## Co(001) surface (space group Fm-3m, cubic), 15.6-Å-thick slab
MACE-MPA-0 (machine-learned potential) results
specific surface energy: 2.6 J/m²
measured: Co (Fm-3m): mean surface energy = 1.95 J/m² (solid-vapour, near melting point)

## MgCd2SeTe2 (space group P3m1), (11-20) surface, 9.1 Å film
HSE06@PBE results
EA: 3.6 eV

## MnCl₂ (space group Ccce, orthorhombic), neutral missing manganese atom, cell size N_atoms = 24
r2SCAN+rVV10 results
cell spin magnetic moment: 3 Bohr magnetons
max. atomic spin moment m_s: 4.424 Bohr magnetons

## paraguanajuatite (Bi₂Se₃), two-dimensional (2D) nanosheet, 2-layer slab
PBE+D3 results
ionization energy: 5.6 eV